Computed values

According to HSE06, C12H36Cl3CrO6S6 [R-3, no. 148] has a calculated least direct gap of 4.78 eV. At the r2SCAN+rVV10 level, ordered Mg0.5Hg0.5Te [R3m, no. 160] shows a nearest neighbours (Mg–Te) of 2.78 Å and a nearest neighbours (Hg–Te) of 2.82 Å. According to r2SCAN+rVV10, S3SnV [Pnma, no. 62] has a states at the Fermi level per eV per atom of its element (Sn 5s) of 0.15, a states at the Fermi level per eV per atom of its element (Sn 5p) of 0.12, a states at the Fermi level per eV per atom of its element (V 3d) of 1.00 and a states at the Fermi level per eV per atom of its element (S 3p) of 0.22. According to r2SCAN + spin-orbit coupling, CaO8V2Zr [I-4m2, no. 119] has a valence spin splitting of 0.00 meV and a conduction spin splitting of 0.00 meV. According to r2SCAN+U+rVV10, I3Mo [P63/mcm, no. 193] has a hole mass (in the ab plane) of 1.2 m_e and a hole mass (along c) of 1.5 m_e. According to r2SCAN, Ag8CuF6 [P-1] has a volume of 14 Å³ per atom. At the r2SCAN + spin-orbit coupling level, C7H5Cl5OTi [P-1] shows a r2SCAN gap with the coupling of 2.27 eV. According to r2SCAN, AlC3Zr4 [P63/mmc, no. 194] has a field gradient Vzz (Al) of -5.16 ×10²¹ V/m², a field gradient's asymmetry (Al) of 0.00, a quadrupole coupling size (Al) of 18.3 MHz and a highest NQR line (Al) of 5.49 MHz. At the r2SCAN+rVV10 level, Cd2S4Si [I-42m, no. 121] shows a nearest neighbours (Si–S) of 2.13 Å and a nearest neighbours (Cd–S) of 2.53 Å. According to r2SCAN + spin-orbit coupling, K6BaI8 [Fm-3m] has a r2SCAN gap with the coupling of 4.45 eV. According to r2SCAN, CLa2O5 [Cmcm, no. 63] has a volume of 14 Å³ per atom. According to HSE06, AgPuSe2 [P-421m] has a calculated band gap of 1.6 eV. At the r2SCAN level, C2InTi3 [P63/mmc, no. 194] shows a field gradient Vzz (In) of -22.7 ×10²¹ V/m², a field gradient's asymmetry (In) of 0.00, a quadrupole coupling size (In) of 424 MHz, a highest NQR line (In) of 70.6 MHz, a field gradient Vzz (C) of 0.48 ×10²¹ V/m² and a field gradient's asymmetry (C) of 0.00. At the r2SCAN level, SSe2TeY4 [P2/m, no. 10] shows an energy of formation of -1.9 eV per atom. At the r2SCAN + spin-orbit coupling level, Ba3CF7O3Sc [Cmcm, no. 63] shows a valence spin splitting of 0.00 meV, a valence spin splitting coefficient α of 0.00 eV Å, a conduction spin splitting of 0.00 meV and a conduction spin splitting coefficient α of 0.00 eV Å. At the r2SCAN level, AlGe2Sc [I4/mmm, no. 139] shows a states at the Fermi level of 0.30 per eV per atom.